When P4Se3 (space group R-3m) is calculated with r²SCAN+D3(BJ), the formation energy is 0.10 eV per atom. When Y₃ScAl₄ (space group Im-3m) is calculated with PET-OMAD-S (machine-learned potential), the formation energy is -0.42 eV per atom. When AgMg₅ (space group I4/mcm) is calculated with TM (remark: doubtful: it includes the strain energy of another functional's geometry), the formation energy is 0.04 eV per atom. When Ca₂Ag₃Ga (space group R-3m) is calculated with PBEsol, the formation energy is -0.34 eV per atom. When NbW (space group P4/mmm) is calculated with PET-OMAD-S (machine-learned potential), the formation energy is -0.02 eV per atom. When AgInS (space group Ima2) is calculated with r²SCAN+D3(BJ), the formation energy is -0.19 eV per atom. We ran PET-MAD-S 1.6 (machine-learned potential) on Sn₂Ge₃Se₃Te₂ (space group R-3m) and found that its formation energy is -0.19 eV per atom. When U₃Si₂C₂ (space group I4/mmm) is calculated with SevenNet-l3i5 (machine-learned potential), the formation energy is -0.28 eV per atom. When MnAuAg (space group I4mm) is calculated with rMS-RPBEl (remark: doubtful: it includes the strain energy of another functional's geometry), the formation energy is -0.16 eV per atom. We ran mBEEF on Ag₄Hg₂SiGeSe₄Te₄ (space group C2) (remark: doubtful: it includes the strain energy of another functional's geometry) and found that its formation energy is -0.22 eV per atom. When Ti₂TaMoNi₂ (space group P4mm) is calculated with r2SCAN, the formation energy is -0.23 eV per atom. When Mg₂HfZrN₄ (space group P2/m) is calculated with PBEsol, the formation energy is -1.52 eV per atom. When VNiPd (space group Pmmn) is calculated with WC (remark: doubtful: it includes the strain energy of another functional's geometry), the formation energy is -0.25 eV per atom. We ran HSE06 on Co6AlGaSi4 (space group P6/mmm) (remark: doubtful) and found that its formation energy is -0.26 eV per atom. We ran PBEsol on Y₅Lu₃Sb₈ (space group R-3m) and found that its formation energy is -1.13 eV per atom. We ran WC on CaPdAgSi₂ (space group I-4m2) and found that its formation energy is -0.57 eV per atom. We ran r2SCAN on WTa2Si2C5 (space group R3m) and found that its formation energy is 0.07 eV per atom. When Sr₂RuSe₄ (space group I4/mmm) is calculated with SCAN (remark: doubtful: it includes the strain energy of another functional's geometry), the formation energy is -1.13 eV per atom. When alpha-quartz SiO2 (space group P3221) is calculated with PBEsol, the formation energy is -2.85 eV per atom. In experiments on it, the formation enthalpy is -911 kJ/mol (α quartz, 298.15 K). When CoSnBiSb (space group Pm) is calculated with LDA (remark: doubtful: it includes the strain energy of another functional's geometry), the formation energy is 0.51 eV per atom. We ran HSE06 on Pt₄GeS₅ (space group R-3m) and found that its formation energy is -0.01 eV per atom. We ran PBEsol on ZnCu₇ (space group Fm-3m) and found that its formation energy is -0.04 eV per atom. We ran TM on C₂₆H₁₂S₈ (space group P-1) (remark: doubtful: it includes the strain energy of another functional's geometry) and found that its formation energy is 0.08 eV per atom. When GeCO₄ (space group I-4) is calculated with HSE06, the formation energy is -1.38 eV per atom.